Calculated properties

Compound  Space group  Functional  Remark  Energy of mixing from LiAuF4 and NaAuF4 in the C2/m structure [meV/atom]
Au2LiNaF8  C2/m  PBE0  doubtful: it includes the strain energy of another functional's geometry  5.185